First-principles data

According to HSE06 on r²SCAN geometries, an H atom (neighbours In at 1.76 Å (which has 5 O); nearest O at 2.50 and 2.73 Å) at interstitial H (charge -1; as H on metal; nearest metals In at 1.8 Å, In at 2.8 Å, Zn at 3.1 Å, Ga at 3.1 Å and Zn at 3.3 Å) in a-InGaZnO4 model prepared by cooling at 270 K/ps (remark: such values missed their lab check, which had only other elements; a learned potential made the glass; usually not the lowest form at this charge) has a quadrupolar coupling C_Q(²H) of 0.056 MHz and an asymmetry parameter η of the electric field gradient tensor of 0.04.